Task: estimate the TM result for K3MgCoBiO6 in C2.
Answer: net magnetization 0.25 μB/atom

Task: estimate the PBEsol result for sodium cobalt oxide (NaCoO2) in #129 (remark: not the ground state).
Answer: net magnetization 0.98 μB/atom

Task: estimate the PBEsol result for manganese zinc silicide (MnZnSi) in #139 (remark: doubtful).
Answer: net magnetization 0.11 μB/atom

Task: estimate the HSE06 result for ruthenium copper bismuth oxide (RuCuBi2O6) in #146 (at 4 GPa) (remark: not the ground state).
Answer: net magnetization 0.30 μB/atom

Q: What does LDA give for Mn2CoZn in P4mm (+0.75% biaxial strain in the (100) plane)?
A: The net magnetization is 1.93 μB/atom.

Task: estimate the PBEsol+SOC result for intermetallic CoMn3Ni4 in #123 (remark: not the ground state).
Answer: net magnetization 0.97 μB/atom

Q: What does LDA give for intermetallic V2Ru2Pt3Au in #69?
A: The net magnetization is 0.08 μB/atom.

Task: estimate the HISS result for iron monoaluminide (FeAl) in #221.
Answer: net magnetization 1.29 μB/atom

Task: estimate the HSE06 result for intermetallic MnPtCu2 in #139 (+1.5% uniaxial strain along [110]).
Answer: net magnetization 1.13 μB/atom

Task: estimate the r2SCAN result for MnK2I5Br in #107.
Answer: net magnetization 0.34 μB/atom

Q: What does optB86b-vdW give for intermetallic FeCo3Cu2 in #10?
A: The net magnetization is 1.20 μB/atom.

Task: estimate the r2SCAN result for MnFrBr2Cl in #63 (remark: not the ground state).
Answer: net magnetization 1.00 μB/atom

Q: What does PBEsol give for intermetallic Ru2Co3Ag in #123 (remark: doubtful)?
A: The net magnetization is 0.09 μB/atom.

In experiments on Ni3Mn (Pm-3m), the saturation moment per atom is 1.1 μB (Cu3Au type, 0 K, ordered).
Q: What does r2SCAN+SOC give for L12 Ni3Mn?
A: The net magnetization is 1.38 μB/atom.

Task: estimate the vdW-DF2 result for calcium iron lead oxide (Ca3Fe2PbO9) in #164 (on the lattice of Ba3Fe2PbO9).
Answer: net magnetization 0.50 μB/atom

Task: estimate the r2SCAN+SOC result for intermetallic MnCo2Pt in #123.
Answer: net magnetization 2.01 μB/atom

Q: What does PBEsol+SOC give for MnAl in P4/mmm?
A: The net magnetization is 0.92 μB/atom.

Q: What does PBEsol+SOC give for intermetallic Pt3Ni2In in #123 (on the lattice of Pt3Ni2Au)?
A: The net magnetization is 0.26 μB/atom.

Q: What does r2SCAN0 give for barium cobalt fluoride (BaCo2F6) in #162 (+1.6% uniaxial strain along [11-20])?
A: The net magnetization is 0.67 μB/atom.

Q: What does MGGAC give for manganese zinc sulfide (MnZnS2) in #115 (on the lattice of MnZnSe2)?
A: The net magnetization is 0.00 μB/atom.

Q: What does rVV10 give for V4Se3S5 in Cm?
A: The net magnetization is 0.21 μB/atom.

Task: estimate the r2SCAN+rVV10 result for intermetallic Fe7Al2 in #164 (+3.6% biaxial strain in the (0001) plane).
Answer: net magnetization 1.98 μB/atom

Task: estimate the r2SCAN result for VSnAsO6 in #149 (remark: not the ground state).
Answer: net magnetization 0.22 μB/atom

Task: estimate the PBEsol result for titanium gold nitride (Ti3AuN) in #221 (+2% biaxial strain in the (001) plane).
Answer: net magnetization 0.14 μB/atom